Calculated properties

zincblende CdTe in #216, defect pair of Te-site Cl and Cd-site Na, charge 0, C3v symmetry, atom: the defect's Cl, with 1 Na and 3 Cd as neighbours; r2SCAN (remark: the cell may be too small); on-site IFC along the stiffest principal axis (rest of the lattice fixed): 2.58 eV/Å²; on-site force constant along the intermediate principal axis (all other atoms fixed): 1.48 eV/Å²; on-site force constant along the softest direction (all other atoms fixed): 1.38 eV/Å²
wurtzite GaN, defect pair of N-site F and Ga-site Mn, charge +2, Cs symmetry, atom: the defect's F, with 3 Ga and 1 Mn as neighbours; r2SCAN; on-site IFC along the stiffest principal axis (rest of the lattice fixed): 4.34 eV/Å²; on-site force constant along the intermediate principal axis (all other atoms fixed): 4.28 eV/Å²; on-site force constant along the softest direction (all other atoms fixed): 4.07 eV/Å²